Relaxed structures from a DFT study of interstitial B at the Si core of the Frank partial of vacancy type in SiC (P63mc)

They can include metastable forms and reference structures, such as a clean host or a free molecule. Learned potentials proposed many of the starting structures, and made any amorphous part.

The defect in the dipole's cell (BC360Si360, charge -2, net moment 1 μB), relaxed in r2SCAN:
721
Lattice="15.9459 -19.0004 0.0069 16.0182 19.0004 0.1043 0 0 12.3107" pbc="T T T"
C 15.936 -9.068 0.032
C 14.195 -6.481 0.045
Si 24.8 -8.037 0.065
C 19.476 -6.555 0.061
Si 15.981 -5.928 0.058
Si 21.231 -5.874 0.067
C 16.026 -4.059 0.085
C 21.237 -4.019 0.081
C 10.708 -3.704 0.06
Si 17.79 -3.439 0.085
Si 22.976 -3.351 0.092
Si 12.547 -3.334 0.089
C 17.861 -1.567 0.105
C 23.068 -1.504 0.13
Si 16.126 -0.936 0.123
Si 21.324 -0.928 0.124
C 16.12 0.928 0.136
Si 19.566 1.545 0.137
C 8.985 2.863 0.114
C 24.694 3.169 0.109
C 14.29 3.407 0.138
C 19.497 3.415 0.112
Si 26.534 3.486 0.11
Si 10.729 3.744 0.141
Si 21.263 3.964 0.103
Si 16.031 4.051 0.121
C 26.596 5.365 0.114
C 10.685 5.602 0.107
Si 7.115 5.744 0.064
C 21.28 5.837 0.089
C 16.009 5.924 0.103
Si 12.455 6.371 0.107
Si 17.773 6.562 0.094
C 7.126 7.652 0.063
C 12.466 8.248 0.091
Si 10.659 8.681 0.084
Si 15.994 9.068 0.084
C 10.664 10.56 0.069
C 12.685 -1.509 0.162
Si 10.976 -0.869 0.218
C 21.323 0.914 0.156
Si 14.386 1.548 0.171
C 11.037 0.919 0.274
Si 9.218 1.023 0.388
Si 6.354 0.228 1.226
C 8 -3.317 1.407
Si 4.463 -2.31 1.428
C 4.501 -0.361 1.357
C 16.785 -16.761 1.487
C 18.618 -14.204 1.527
C 13.232 -14.031 1.516
Si 15.029 -13.49 1.524
Si 20.404 -13.522 1.55
C 15.043 -11.566 1.547
C 9.723 -11.063 1.539
Si 13.288 -10.81 1.546
C 7.944 -8.378 1.509
Si 11.515 -8.138 1.544
C 6.168 -5.675 1.481
Si 7.971 -5.223 1.465
C 2.64 -2.911 1.461
Si 0.81 0.309 1.459
Si 27.231 0.468 1.518
C 6.349 2.283 1.481
Si 2.662 2.871 1.479
C 20.401 -11.591 1.574
Si 18.606 -11 1.564
C 18.597 -9.1 1.579
C 13.268 -8.918 1.559
C 23.926 -8.75 1.602
Si 16.829 -8.456 1.576
Si 22.119 -8.31 1.594
C 16.841 -6.568 1.595
C 22.117 -6.446 1.604
C 11.52 -6.256 1.556
Si 18.608 -5.94 1.602
Si 13.339 -5.827 1.586
Si 23.871 -5.721 1.612
C 18.637 -4.069 1.621
C 13.395 -3.979 1.624
C 23.845 -3.913 1.621
Si 15.179 -3.417 1.628
Si 20.387 -3.41 1.623
Si 9.817 -3.009 1.602
Si 25.49 -2.967 1.607
C 29.149 -3.003 1.625
C 20.454 -1.552 1.649
Si 24.193 -1.103 1.598
C 30.943 -0.327 1.597
C 25.289 0.416 1.573
C 27.365 2.534 1.582
Si 29.183 3.015 1.597
Si 8.034 3.305 1.628
Si 23.869 3.813 1.639
Si 18.64 4.049 1.648
C 8.027 5.216 1.615
C 23.926 5.667 1.631
C 13.369 5.837 1.647
C 18.639 5.925 1.634
Si 25.743 6.047 1.644
Si 9.775 6.095 1.639
Si 15.124 6.53 1.64
Si 20.417 6.497 1.626
C 9.797 7.977 1.625
Si 7.982 8.373 1.604
C 15.122 8.415 1.625
C 20.418 8.384 1.617
Si 23.988 8.733 1.624
Si 13.328 8.935 1.627
Si 18.657 9.068 1.618
C 13.32 10.831 1.614
C 18.646 10.966 1.607
Si 11.511 11.3 1.606
Si 22.203 11.415 1.605
Si 16.863 11.621 1.609
C 11.499 13.215 1.598
C 16.852 13.54 1.598
Si 13.238 14.058 1.611
Si 18.645 14.166 1.587
Si 14.996 16.73 1.591
C 15.268 -1.553 1.662
Si 13.544 -0.914 1.696
Si 18.71 -0.939 1.651
C 13.559 0.926 1.721
C 18.678 0.924 1.656
Si 16.949 1.559 1.67
C 11.674 3.32 1.69
C 16.889 3.436 1.659
C 22.085 3.356 1.659
Si 13.406 3.987 1.674
C 9.948 -1.178 1.787
Si 11.822 1.506 1.785
Si 22.169 1.5 1.783
C 8.764 -0.07 2.037
C 7.286 -0.562 2.608
Si 7.182 -2.511 2.901
Si 3.572 0.3 2.933
C 14.04 -16.7 3.034
Si 15.868 -16.107 3.032
Si 8.848 -7.844 3.047
C 8.835 -5.945 3.022
Si 5.316 -4.95 3.013
C 5.353 -3.007 2.974
C 1.739 -0.333 2.983
C 3.588 2.233 3.009
Si 5.401 2.905 3.03
C 15.912 -14.176 3.06
Si 17.708 -13.562 3.069
Si 12.376 -13.299 3.061
C 17.716 -11.64 3.096
C 12.381 -11.376 3.077
Si 15.94 -10.971 3.092
Si 21.263 -10.889 3.121
Si 10.635 -10.556 3.076
C 15.935 -9.073 3.108
C 21.252 -9.002 3.128
C 10.603 -8.664 3.079
Si 14.179 -8.361 3.103
Si 19.473 -8.438 3.123
Si 24.801 -8.045 3.147
C 19.479 -6.551 3.139
C 14.195 -6.483 3.123
C 24.805 -6.181 3.149
Si 15.98 -5.929 3.136
Si 21.236 -5.869 3.144
Si 10.661 -5.566 3.094
Si 26.524 -5.261 3.147
C 10.708 -3.703 3.137
C 26.49 -3.336 3.147
Si 28.172 -2.351 3.134
C 28.08 -0.29 3.113
Si 29.968 0.341 3.12
Si 24.426 1.257 3.069
Si 26.537 3.31 3.149
C 5.382 4.869 3.081
Si 7.115 5.743 3.142
C 7.127 7.65 3.141
C 10.666 10.557 3.147
C 21.305 10.844 3.145
C 15.979 10.966 3.15
Si 19.541 11.58 3.144
C 14.162 13.464 3.148
C 19.536 13.499 3.127
Si 15.938 14.172 3.137
C 15.923 16.098 3.128
Si 17.738 16.742 3.105
C 16.023 -4.059 3.163
C 21.247 -4.007 3.156
Si 17.787 -3.44 3.163
Si 12.547 -3.333 3.166
Si 22.988 -3.318 3.152
C 17.851 -1.569 3.185
C 12.686 -1.508 3.24
C 23.134 -1.426 3.154
Si 16.119 -0.935 3.202
Si 21.333 -0.913 3.183
C 16.104 0.929 3.212
C 21.193 0.909 3.229
Si 14.377 1.549 3.248
Si 19.495 1.546 3.21
C 8.985 2.863 3.191
C 24.696 3.09 3.153
C 14.285 3.408 3.215
C 19.474 3.42 3.19
Si 10.729 3.744 3.219
Si 21.237 3.985 3.188
Si 16.026 4.053 3.198
C 26.596 5.252 3.161
C 10.686 5.601 3.185
C 16.006 5.925 3.18
C 21.268 5.851 3.17
Si 23.069 6.33 3.166
Si 12.456 6.37 3.184
Si 17.769 6.564 3.171
C 12.468 8.245 3.168
C 23.071 8.209 3.161
C 17.768 8.456 3.159
Si 10.661 8.679 3.162
Si 21.319 8.952 3.156
Si 15.993 9.068 3.162
Si 14.18 11.537 3.153
Si 10.977 -0.869 3.295
C 11.039 0.919 3.352
Si 9.219 1.023 3.465
Si 6.356 0.228 4.302
C 4.504 -0.362 4.433
Si 7.972 -5.223 4.543
C 8.001 -3.317 4.485
C 2.642 -2.911 4.536
Si 4.464 -2.31 4.504
Si 0.795 0.313 4.53
C 16.783 -16.76 4.566
C 18.616 -14.205 4.604
C 13.229 -14.04 4.598
Si 15.026 -13.495 4.603
Si 20.403 -13.523 4.627
C 15.04 -11.571 4.625
C 9.726 -11.093 4.606
Si 18.606 -11 4.64
Si 13.283 -10.821 4.621
C 13.266 -8.925 4.634
C 7.947 -8.382 4.585
Si 11.517 -8.137 4.62
C 11.521 -6.255 4.633
C 6.169 -5.676 4.558
C 6.349 2.284 4.558
Si 2.661 2.87 4.558
C 20.4 -11.592 4.652
C 18.597 -9.1 4.656
C 23.925 -8.755 4.681
Si 16.829 -8.458 4.652
Si 22.119 -8.31 4.671
C 16.841 -6.569 4.672
C 22.118 -6.444 4.681
Si 18.608 -5.94 4.679
Si 13.339 -5.826 4.663
Si 23.868 -5.713 4.685
C 18.637 -4.069 4.698
C 13.394 -3.978 4.701
C 23.841 -3.897 4.689
Si 15.177 -3.416 4.706
Si 20.389 -3.41 4.697
Si 9.817 -3.009 4.68
Si 25.487 -2.959 4.687
C 29.121 -2.951 4.678
C 15.264 -1.553 4.742
C 20.464 -1.557 4.71
Si 24.2 -1.08 4.688
Si 18.71 -0.939 4.722
C 30.903 -0.318 4.661
C 25.234 0.473 4.669
Si 27.17 0.51 4.674
C 18.636 0.922 4.735
C 27.364 2.511 4.687
Si 29.182 3.012 4.686
Si 8.034 3.305 4.705
C 16.878 3.437 4.738
C 22.075 3.357 4.716
Si 23.87 3.773 4.699
Si 18.628 4.053 4.725
C 8.028 5.216 4.692
C 23.926 5.638 4.697
C 13.369 5.836 4.726
C 18.633 5.929 4.713
Si 25.749 5.997 4.702
Si 9.775 6.094 4.717
Si 15.124 6.53 4.719
Si 20.409 6.505 4.705
C 9.797 7.977 4.703
Si 7.982 8.37 4.683
C 15.123 8.414 4.704
C 20.413 8.389 4.696
Si 23.991 8.726 4.697
Si 13.329 8.932 4.704
Si 18.655 9.07 4.697
C 13.32 10.826 4.69
C 18.645 10.967 4.685
Si 11.513 11.297 4.686
Si 22.204 11.413 4.683
Si 16.863 11.621 4.685
C 11.5 13.21 4.68
C 16.854 13.539 4.673
Si 13.228 14.075 4.677
Si 18.646 14.165 4.663
Si 14.982 16.742 4.661
Si 13.542 -0.913 4.776
C 13.558 0.927 4.803
Si 22.132 1.486 4.753
Si 16.924 1.559 4.751
C 11.673 3.32 4.769
Si 13.405 3.987 4.754
C 9.949 -1.177 4.865
Si 11.822 1.506 4.865
C 8.765 -0.07 5.115
C 7.286 -0.561 5.686
Si 7.183 -2.511 5.979
C 1.738 -0.333 6.049
Si 3.572 0.3 6.004
C 14.04 -16.7 6.12
Si 15.867 -16.108 6.115
C 15.912 -14.177 6.138
Si 17.708 -13.562 6.147
Si 12.375 -13.3 6.142
Si 10.635 -10.556 6.142
C 10.603 -8.664 6.149
Si 8.848 -7.844 6.122
C 8.834 -5.945 6.099
Si 5.316 -4.95 6.09
C 5.353 -3.007 6.051
C 3.588 2.233 6.086
Si 5.401 2.904 6.107
C 17.716 -11.64 6.173
C 12.381 -11.377 6.157
Si 15.94 -10.972 6.168
Si 21.263 -10.889 6.199
C 15.935 -9.073 6.184
C 21.252 -9.002 6.205
Si 14.179 -8.361 6.177
Si 19.473 -8.438 6.2
Si 24.801 -8.045 6.221
C 19.479 -6.551 6.216
C 14.195 -6.483 6.198
C 24.805 -6.18 6.22
Si 15.98 -5.929 6.212
Si 21.236 -5.869 6.221
Si 10.662 -5.566 6.171
Si 26.523 -5.26 6.226
C 16.023 -4.059 6.24
C 21.246 -4.007 6.232
C 10.708 -3.703 6.215
Si 17.787 -3.44 6.24
Si 12.547 -3.333 6.244
Si 22.987 -3.317 6.227
C 26.489 -3.335 6.226
Si 28.17 -2.35 6.223
C 23.131 -1.424 6.229
Si 21.329 -0.912 6.241
C 28.075 -0.29 6.234
Si 29.965 0.341 6.212
C 21.171 0.907 6.243
C 24.692 3.09 6.235
Si 26.532 3.306 6.235
Si 21.235 3.986 6.245
C 5.383 4.868 6.158
C 26.595 5.251 6.239
Si 7.115 5.743 6.219
C 21.266 5.852 6.242
Si 23.068 6.329 6.231
C 7.127 7.65 6.219
C 12.468 8.245 6.247
C 23.071 8.209 6.232
C 17.768 8.456 6.239
Si 10.661 8.679 6.24
Si 21.319 8.952 6.233
Si 15.993 9.068 6.24
C 10.666 10.557 6.226
C 21.305 10.844 6.223
C 15.979 10.966 6.226
Si 14.18 11.536 6.222
Si 19.541 11.58 6.221
C 14.162 13.463 6.208
C 19.536 13.499 6.204
Si 15.938 14.172 6.207
C 15.923 16.097 6.191
Si 17.738 16.742 6.176
C 17.85 -1.569 6.259
C 12.686 -1.508 6.319
Si 16.118 -0.935 6.279
C 16.103 0.929 6.302
Si 24.387 1.257 6.254
Si 14.376 1.549 6.333
Si 19.483 1.547 6.263
C 8.985 2.863 6.269
C 14.285 3.408 6.297
C 19.471 3.421 6.26
Si 10.729 3.743 6.298
Si 16.025 4.053 6.279
C 10.686 5.601 6.264
C 16.006 5.925 6.261
Si 12.456 6.37 6.263
Si 17.769 6.565 6.252
Si 10.977 -0.868 6.374
C 11.039 0.919 6.432
Si 9.219 1.023 6.544
Si 6.354 0.228 7.379
C 4.501 -0.361 7.508
C 16.785 -16.761 7.645
C 6.168 -5.675 7.636
Si 7.971 -5.223 7.62
C 8 -3.317 7.562
C 2.64 -2.911 7.611
Si 4.462 -2.31 7.58
Si 0.809 0.308 7.599
C 6.349 2.283 7.636
Si 2.661 2.87 7.635
C 18.618 -14.204 7.681
C 13.232 -14.031 7.68
Si 15.028 -13.491 7.682
Si 20.404 -13.522 7.705
C 15.043 -11.566 7.703
C 20.401 -11.591 7.73
C 9.722 -11.062 7.673
Si 18.606 -11 7.717
Si 13.288 -10.811 7.695
C 18.597 -9.1 7.733
C 13.268 -8.918 7.708
Si 16.829 -8.456 7.728
C 7.943 -8.378 7.661
Si 22.119 -8.309 7.749
Si 11.515 -8.137 7.695
C 16.841 -6.568 7.748
C 11.52 -6.256 7.71
Si 13.339 -5.827 7.739
C 29.148 -3.004 7.73
C 30.942 -0.328 7.723
Si 22.162 1.496 7.684
C 16.852 13.539 7.747
Si 13.238 14.058 7.742
Si 18.645 14.166 7.739
Si 14.995 16.729 7.73
C 23.926 -8.75 7.76
C 22.117 -6.445 7.758
Si 18.607 -5.94 7.756
Si 23.87 -5.719 7.756
C 18.636 -4.07 7.775
C 13.395 -3.979 7.779
C 23.844 -3.911 7.756
Si 15.179 -3.417 7.784
Si 20.386 -3.411 7.77
Si 9.817 -3.009 7.757
Si 25.486 -2.96 7.767
C 15.268 -1.553 7.822
C 20.45 -1.554 7.772
Si 24.186 -1.093 7.78
Si 18.707 -0.939 7.793
C 25.277 0.425 7.771
Si 27.222 0.469 7.834
C 18.666 0.924 7.818
Si 16.942 1.559 7.836
C 27.363 2.534 7.793
Si 29.182 3.014 7.774
Si 8.034 3.305 7.783
C 11.674 3.32 7.848
C 16.887 3.436 7.818
C 22.08 3.358 7.771
Si 23.864 3.809 7.756
Si 13.406 3.987 7.834
Si 18.638 4.05 7.803
C 8.027 5.216 7.77
C 23.924 5.665 7.765
C 13.369 5.837 7.806
C 18.638 5.926 7.792
Si 25.741 6.047 7.759
Si 9.775 6.095 7.795
Si 15.124 6.53 7.798
Si 20.417 6.498 7.785
C 9.797 7.977 7.781
Si 7.982 8.373 7.761
C 15.122 8.415 7.783
C 20.417 8.385 7.775
Si 23.988 8.733 7.77
Si 13.328 8.935 7.782
Si 18.657 9.068 7.775
C 13.32 10.831 7.766
C 18.646 10.966 7.763
Si 11.511 11.301 7.765
Si 22.203 11.415 7.76
Si 16.863 11.621 7.762
C 11.499 13.215 7.761
C 9.948 -1.178 7.943
Si 13.544 -0.914 7.855
C 13.56 0.926 7.886
Si 11.823 1.506 7.946
C 8.763 -0.07 8.193
C 7.284 -0.562 8.763
C 5.351 -3.006 9.129
Si 7.181 -2.511 9.056
C 1.741 -0.334 9.128
Si 3.572 0.3 9.083
C 14.034 -16.711 9.202
Si 15.865 -16.109 9.194
C 15.915 -14.174 9.216
Si 17.71 -13.562 9.223
Si 12.391 -13.257 9.217
C 17.718 -11.639 9.25
C 12.392 -11.347 9.235
Si 15.946 -10.963 9.244
Si 10.635 -10.551 9.22
C 10.602 -8.66 9.229
Si 8.847 -7.843 9.2
C 8.834 -5.944 9.177
Si 10.661 -5.567 9.248
Si 5.315 -4.949 9.168
C 3.59 2.233 9.164
Si 5.402 2.905 9.184
C 5.383 4.869 9.236
Si 21.264 -10.887 9.277
C 15.936 -9.067 9.26
C 21.252 -8.998 9.284
Si 14.179 -8.357 9.254
Si 19.471 -8.439 9.278
Si 24.8 -8.037 9.302
C 19.476 -6.555 9.294
C 14.195 -6.48 9.276
C 24.803 -6.167 9.302
Si 15.981 -5.928 9.29
Si 21.231 -5.874 9.298
Si 26.521 -5.245 9.31
C 16.026 -4.059 9.318
C 21.236 -4.019 9.308
C 10.708 -3.704 9.293
Si 17.79 -3.439 9.318
Si 12.547 -3.334 9.322
Si 22.975 -3.348 9.287
C 26.495 -3.31 9.31
Si 28.233 -2.41 9.276
C 17.86 -1.567 9.34
C 23.064 -1.501 9.256
Si 21.319 -0.926 9.297
C 28.247 -0.48 9.307
Si 30.02 0.302 9.281
C 21.3 0.914 9.3
Si 19.555 1.545 9.329
C 8.985 2.863 9.347
C 24.694 3.174 9.282
C 19.493 3.416 9.339
Si 26.531 3.488 9.271
Si 21.26 3.966 9.325
C 26.595 5.367 9.286
C 10.686 5.602 9.341
Si 7.115 5.744 9.297
C 21.279 5.838 9.324
C 16.009 5.924 9.338
Si 23.075 6.332 9.311
Si 12.455 6.371 9.34
Si 17.773 6.562 9.33
C 7.126 7.652 9.297
C 12.466 8.248 9.324
C 23.075 8.212 9.312
C 17.77 8.454 9.317
Si 10.659 8.681 9.317
Si 21.321 8.952 9.311
Si 15.994 9.068 9.318
C 10.664 10.56 9.303
C 21.305 10.845 9.301
C 15.981 10.966 9.304
Si 14.182 11.536 9.302
Si 19.541 11.58 9.299
C 14.163 13.462 9.288
C 19.534 13.499 9.282
Si 15.939 14.17 9.285
C 15.926 16.093 9.27
Si 17.739 16.742 9.254
C 12.686 -1.509 9.397
Si 16.126 -0.936 9.36
C 16.119 0.928 9.383
Si 24.876 1.335 9.363
Si 14.386 1.549 9.413
C 14.29 3.407 9.375
Si 10.729 3.744 9.376
Si 16.031 4.052 9.358
Si 10.976 -0.869 9.452
C 11.037 0.919 9.51
Si 9.218 1.023 9.622
Si 6.354 0.227 10.458
C 7.999 -3.317 10.64
C 4.5 -0.362 10.588
C 16.79 -16.763 10.721
C 7.944 -8.376 10.74
C 6.167 -5.674 10.714
Si 7.97 -5.222 10.698
C 2.639 -2.911 10.692
Si 4.462 -2.31 10.659
Si 0.817 0.307 10.684
C 6.349 2.284 10.713
Si 2.663 2.87 10.713
C 18.618 -14.204 10.759
C 13.26 -13.979 10.753
Si 15.044 -13.466 10.759
Si 20.404 -13.522 10.782
C 20.401 -11.591 10.807
C 15.055 -11.548 10.781
C 9.724 -11.06 10.761
Si 18.606 -11 10.796
Si 13.295 -10.8 10.776
C 18.596 -9.101 10.811
C 13.27 -8.911 10.789
C 23.926 -8.749 10.836
Si 16.829 -8.456 10.807
Si 22.123 -8.301 10.827
Si 11.515 -8.136 10.775
C 16.841 -6.567 10.827
C 22.125 -6.43 10.837
C 11.52 -6.255 10.788
Si 18.608 -5.939 10.834
Si 13.339 -5.827 10.818
Si 23.881 -5.682 10.839
C 23.861 -3.85 10.843
Si 9.816 -3.01 10.835
C 29.158 -3.01 10.833
Si 25.503 -2.841 10.842
Si 23.918 -1.06 10.847
C 30.961 -0.336 10.816
B 27.823 -0.173 10.828
C 23.847 0.756 10.845
Si 26.63 1.26 10.826
C 27.362 2.943 10.843
Si 29.204 3.076 10.84
C 8.027 5.216 10.848
Si 7.981 8.374 10.838
C 13.321 10.831 10.845
C 18.646 10.966 10.84
Si 11.512 11.301 10.841
Si 22.202 11.416 10.838
Si 16.863 11.621 10.841
C 11.503 13.212 10.834
C 16.851 13.54 10.828
Si 13.244 14.055 10.832
Si 18.644 14.166 10.818
Si 15.004 16.721 10.816
C 18.64 -4.067 10.853
C 13.395 -3.979 10.857
Si 15.179 -3.417 10.862
Si 20.394 -3.409 10.852
C 15.269 -1.554 10.898
C 20.476 -1.544 10.866
Si 13.544 -0.915 10.931
Si 18.725 -0.939 10.878
C 18.72 0.926 10.893
Si 22.139 1.455 10.873
Si 16.972 1.558 10.909
Si 8.033 3.306 10.861
C 11.675 3.32 10.925
C 22.105 3.319 10.868
C 16.897 3.434 10.895
Si 23.881 3.806 10.853
Si 13.407 3.987 10.909
Si 18.648 4.044 10.881
C 23.929 5.661 10.854
C 13.369 5.837 10.882
C 18.643 5.922 10.869
Si 9.774 6.096 10.872
Si 25.747 6.052 10.857
Si 15.125 6.53 10.874
Si 20.421 6.495 10.861
C 9.796 7.978 10.858
C 15.123 8.415 10.859
C 20.42 8.382 10.852
Si 23.989 8.735 10.853
Si 13.329 8.936 10.86
Si 18.659 9.067 10.852
C 9.947 -1.178 11.02
C 13.56 0.925 10.96
Si 11.823 1.506 11.021
C 8.762 -0.071 11.27
C 7.284 -0.562 11.841
Si 7.181 -2.511 12.134
Si 5.315 -4.949 12.246
C 5.35 -3.006 12.207
C 1.742 -0.334 12.214
Si 3.572 0.3 12.164
C 3.59 2.233 12.242
C 14.034 -16.711 12.261
Si 15.866 -16.109 12.262
C 15.915 -14.173 12.292
Si 17.711 -13.561 12.303
Si 12.392 -13.257 12.296
C 17.719 -11.639 12.33
C 12.393 -11.347 12.311
Si 15.946 -10.963 12.326
Si 10.635 -10.551 12.307
C 10.602 -8.66 12.31
Si 14.179 -8.357 12.336
Si 8.847 -7.843 12.28
C 8.834 -5.944 12.255
Si 10.661 -5.567 12.327
C 28.247 -0.479 12.348
Si 24.899 1.334 12.299
Si 5.402 2.905 12.263
C 5.383 4.869 12.314
Si 17.739 16.742 12.338
Si 21.264 -10.887 12.353
C 21.252 -8.998 12.359
Si 19.471 -8.439 12.355
C 24.803 -6.167 12.377
Si 26.522 -5.246 12.372
C 26.496 -3.31 12.371
Si 28.234 -2.41 12.391
Si 30.021 0.303 12.361
Si 23.075 6.333 12.397
C 23.075 8.212 12.392
C 17.77 8.454 12.393
Si 21.322 8.953 12.389
C 21.305 10.845 12.379
C 15.981 10.966 12.383
Si 14.182 11.537 12.384
Si 19.541 11.58 12.377
C 14.163 13.462 12.378
C 19.534 13.499 12.361
Si 15.939 14.17 12.369
C 15.926 16.094 12.359
